DFT results

According to PBE0, a vacancy–fluorine defect pair (VSi–FO) in orthorhombic disilicon dinitride oxide in #36 (remark: the host may rearrange around F_O–v_Si(0)) has a (0/−1) charge transition level above the VBM of 2.94 eV.

At the r²SCAN+rVV10 with HSE06 band edges level, aluminum substituting for tin (AlSn) in chalcopyrite cadmium tin arsenide shows a (0/−1) charge transition level above the VBM of 0.02 eV and a (0/−1) charge transition level below the CBM of 0.25 eV.

At the r²SCAN with HSE06 band edges level, a missing hafnium atom (VHf) in tetragonal Hf2Pd2AlSb in #122 (remark: further charges may be stable) shows a (0/−2) charge transition level above the VBM of 0.24 eV, a (0/−2) charge transition level below the CBM of 0.45 eV, a (−2/−3) charge transition level above the VBM of 0.57 eV and a (−2/−3) charge transition level below the CBM of 0.12 eV.

According to DFT-HSE06, interstitial selenium (Se_i) in tetragonal Cu2MoSe4 in #111 has a (+1/0) charge transition level above the VBM of 0.39 eV and a (+1/0) charge transition level below the CBM of 0.96 eV.

According to r²SCAN with HSE06 band edges, a missing holmium atom (VHo) in trigonal Li3HoSb2 in #164 (remark: further charges may be stable; 4f levels left out) has a (0/−1) charge transition level above the VBM of 0.01 eV, a (0/−1) charge transition level below the CBM of 0.13 eV, a (−1/−2) charge transition level above the VBM of 0.02 eV, a (−1/−2) charge transition level below the CBM of 0.12 eV, a (−2/−3) charge transition level above the VBM of 0.04 eV and a (−2/−3) charge transition level below the CBM of 0.09 eV.

According to DFT-HSE06, interstitial O in La2TiO5 in Pnma (remark: further charges may be stable) has a (0/−2) charge transition level above the VBM of 2.08 eV and a (0/−2) charge transition level below the CBM of 3.04 eV.

According to DD-RSH-CAM, a missing oxygen atom (VO) in tetragonal yttrium oxytelluride in #139 (remark: further charges may be stable) has a (+2/+1) charge transition level above the VBM of 0.64 eV, a (+2/+1) charge transition level below the CBM of 1.29 eV, a (+1/0) charge transition level above the VBM of 1.53 eV and a (+1/0) charge transition level below the CBM of 0.40 eV.

At the r²SCAN with HSE06 band edges level, sulfur on the zinc site (SZn) in tetragonal ordered Mg0.5Zn0.5S in #115 shows a (+2/+1) charge transition level above the VBM of 0.40 eV, a (+2/+1) charge transition level below the CBM of 3.41 eV, a (+1/0) charge transition level above the VBM of 0.90 eV, a (+1/0) charge transition level below the CBM of 2.91 eV, a (0/−1) charge transition level above the VBM of 2.19 eV and a (0/−1) charge transition level below the CBM of 1.62 eV.

At the DFT-r2SCAN level, a zirconium–lanthanum defect pair (ZrAl–LaAl) in alpha-aluminum oxide in #167 (remark: some electrons of La_Al–Zr_Al(-2) may be the host's own) shows a (−1/−2) charge transition level above the VBM of 7.22 eV.

According to DFT-HSE06, carbon substituting for oxygen (CO) in 2H delafossite silver cobalt oxide has a (0/−1) charge transition level above the VBM of 1.23 eV, a (0/−1) charge transition level below the CBM of 1.53 eV, a (−1/−2) charge transition level above the VBM of 2.36 eV and a (−1/−2) charge transition level below the CBM of 0.41 eV.

At the r²SCAN with HSE06 band edges level, Ge on Ga's site in Ga2GeSe in I-42d shows a (+1/0) charge transition level above the VBM of 1.14 eV and a (+1/0) charge transition level below the CBM of 0.06 eV.

According to DFT-r2SCAN, C on Si's site next to P on Si's site in diamond cubic Si in Fd-3m has a (+1/0) charge transition level above the VBM of 0.27 eV and a (0/−1) charge transition level above the VBM of 0.62 eV.

At the DFT-HSE06 level, O on P's site in Sr2ZnBiP in P21/m shows a (+1/0) charge transition level above the VBM of 0.53 eV, a (+1/0) charge transition level below the CBM of 0.31 eV, a (0/−1) charge transition level above the VBM of 0.64 eV and a (0/−1) charge transition level below the CBM of 0.20 eV.

According to DD-RSH-CAM, Cu vacancy in CuAlGeS4 in I-4 has a (0/−1) charge transition level above the VBM of 1.25 eV and a (0/−1) charge transition level below the CBM of 2.42 eV.

At the DFT-HSE06 level, a missing oxygen atom (VO) in tetragonal ordered Sr0.5Ca0.5O in #141 (remark: further charges may be stable) shows a (+2/+1) charge transition level above the VBM of 2.33 eV, a (+2/+1) charge transition level below the CBM of 2.69 eV, a (+1/0) charge transition level above the VBM of 3.89 eV and a (+1/0) charge transition level below the CBM of 1.13 eV.

At the DFT-HSE06 level, a magnesium–beryllium defect pair (MgSi–BeSi) in 4H-silicon carbide (remark: at or just beyond a band edge in HSE06) shows a (+1/0) charge transition level above the VBM of -0.04 eV and a (+1/0) charge transition level below the CBM of 3.18 eV.

According to DFT-HSE06, zirconium substituting for terbium (ZrTb) in orthorhombic TbErAg2Se4 in #35 (remark: further charges may be stable; 4f levels left out) has a (+1/0) charge transition level above the VBM of 1.17 eV and a (+1/0) charge transition level below the CBM of 0.65 eV.

According to DD-RSH-CAM, Si on Al's site in La3MgAlS7 in P63 has a (+1/−1) charge transition level above the VBM of 3.49 eV and a (+1/−1) charge transition level below the CBM of 0.26 eV.

According to PBE0, a calcium–carbon defect pair (CaZr–CO) in monoclinic zirconium dioxide has a (−1/−2) charge transition level above the VBM of 4.03 eV and a (−2/−4) charge transition level above the VBM of 4.11 eV.

At the r²SCAN with HSE06 band edges level, strontium substituting for silver (SrAg) in chalcopyrite silver aluminium sulfide in #122 shows a (+1/0) charge transition level above the VBM of 3.10 eV and a (+1/0) charge transition level below the CBM of 0.06 eV.

According to DFT-HSE06, erbium substituting for barium (ErBa) in Ruddlesden–Popper Ba3Zr2O7 (4e site (0, 0, 0.19)) (remark: 4f levels left out) has a (+1/0) charge transition level above the VBM of 4.68 eV and a (+1/0) charge transition level below the CBM of 0.00 eV.

According to DFT-HSE06, interstitial nitrogen (N_i) in tetragonal cadmium germanium nitride in #122 has a (+2/+1) charge transition level above the VBM of 0.97 eV, a (+2/+1) charge transition level below the CBM of 1.05 eV, a (+1/0) charge transition level above the VBM of 1.86 eV and a (+1/0) charge transition level below the CBM of 0.16 eV.

At the r²SCAN+rVV10 with HSE06 band edges level, Li on Ca's site in BaCaMgAsP in Cmc21 shows a (0/−1) charge transition level above the VBM of 0.02 eV and a (0/−1) charge transition level below the CBM of 1.29 eV.

According to DFT-HSE06, potassium substituting for barium (KBa) in triclinic Ba(PF6)F in #2 (remark: further charges may be stable) has a (0/−1) charge transition level above the VBM of 1.43 eV and a (0/−1) charge transition level below the CBM of 7.26 eV.